BiCuMo<sub>2</sub>O<sub>8</sub> in P1, triclinic by DFT (r2SCAN) => elastic constant C<sub>24</sub> 6.8 GPa, elastic constant C<sub>25</sub> 14.3 GPa, elastic constant C<sub>26</sub> -31.8 GPa, elastic constant C<sub>34</sub> 10.2 GPa, elastic constant C<sub>35</sub> -17.6 GPa, elastic constant C<sub>36</sub> -18.8 GPa
Ti<sub>3</sub>Zn in Pm-3n, cubic by DFT (r2SCAN) => elastic constant C<sub>11</sub> 221 GPa, elastic constant C<sub>12</sub> 61.7 GPa, elastic constant C<sub>44</sub> 61.0 GPa
BaNiCo<sub>2</sub>F<sub>8</sub> in P-1, triclinic by r2SCAN+U => elastic constant C<sub>24</sub> 13.0 GPa, elastic constant C<sub>25</sub> 0.1 GPa, elastic constant C<sub>26</sub> 16.2 GPa, elastic constant C<sub>34</sub> 14.4 GPa, elastic constant C<sub>35</sub> -4.2 GPa, elastic constant C<sub>36</sub> 8.3 GPa
Sn<sub>2</sub>TaSe<sub>6</sub> in C2/m, monoclinic by r2SCAN+rVV10 => elastic constant C<sub>11</sub> 45.1 GPa, elastic constant C<sub>12</sub> 17.2 GPa, elastic constant C<sub>13</sub> 33.4 GPa, elastic constant C<sub>22</sub> 113 GPa, elastic constant C<sub>23</sub> 15.2 GPa, elastic constant C<sub>33</sub> 58.2 GPa
ScAgZn<sub>6</sub> in P-6m2, hexagonal by DFT (r2SCAN) (remark: elastically unstable) => elastic constant C<sub>11</sub> 46.4 GPa, elastic constant C<sub>12</sub> 145 GPa, elastic constant C<sub>13</sub> 59.2 GPa, elastic constant C<sub>33</sub> 178 GPa, elastic constant C<sub>44</sub> 45.0 GPa
C10H22O2Sn in P-1 by r2SCAN+rVV10 => elastic constant C<sub>24</sub> 1.5 GPa, elastic constant C<sub>25</sub> -2.5 GPa, elastic constant C<sub>26</sub> -0.1 GPa, elastic constant C<sub>34</sub> -1.2 GPa, elastic constant C<sub>35</sub> 2.2 GPa, elastic constant C<sub>36</sub> 1.0 GPa
Zr<sub>4</sub>CuGa<sub>3</sub> in Pmm2, orthorhombic by DFT (r2SCAN) => elastic constant C<sub>11</sub> 143 GPa, elastic constant C<sub>12</sub> 124 GPa, elastic constant C<sub>13</sub> 79.1 GPa, elastic constant C<sub>22</sub> 190 GPa, elastic constant C<sub>23</sub> 64.3 GPa, elastic constant C<sub>33</sub> 249 GPa
Ca<sub>2</sub>Pd<sub>3</sub>GaGe<sub>4</sub> in P-4m2, tetragonal by DFT (r2SCAN) => elastic constant C<sub>11</sub> 120 GPa, elastic constant C<sub>12</sub> 60.0 GPa, elastic constant C<sub>13</sub> 85.6 GPa, elastic constant C<sub>33</sub> 140 GPa, elastic constant C<sub>66</sub> 22.2 GPa
BaCuCrF<sub>7</sub> in Cc, monoclinic by r2SCAN+U => elastic constant C<sub>46</sub> 2.4 GPa
Ca<sub>3</sub>MnN<sub>3</sub> in Cmcm, orthorhombic by DFT (r2SCAN) => elastic constant C<sub>11</sub> 176 GPa, elastic constant C<sub>12</sub> 60.8 GPa, elastic constant C<sub>13</sub> 46.9 GPa, elastic constant C<sub>22</sub> 176 GPa, elastic constant C<sub>23</sub> 45.2 GPa, elastic constant C<sub>33</sub> 201 GPa
Fe<sub>3</sub>Co<sub>5</sub> in Cmmm, orthorhombic by DFT (r2SCAN) => elastic constant C<sub>11</sub> 295 GPa, elastic constant C<sub>12</sub> 157 GPa, elastic constant C<sub>13</sub> 152 GPa, elastic constant C<sub>22</sub> 367 GPa, elastic constant C<sub>23</sub> 71.4 GPa, elastic constant C<sub>33</sub> 372 GPa
Mn2InGaO6 in R3 by r2SCAN+U => elastic constant C<sub>15</sub> -11.9 GPa